{"compound": "Zr₂AuSb₄", "space_group": "P4̄m2", "system": "no spin", "method": "r2SCAN+rVV10", "volume per atom [Å3/atom]": 23.9}
{"compound": "ZrTe₄", "space_group": "P4/mcc", "method": "r2SCAN+rVV10", "volume per atom [Å3/atom]": 31.5}
{"compound": "Mg2Ga2Se5", "space_group": "P-3m1", "method": "HSE06+D3", "volume per atom [Å3/atom]": 22.3}
{"compound": "Nb₂PdSn", "space_group": "Fm3̄m", "method": "DFT (r2SCAN)", "volume per atom [Å3/atom]": 18.1}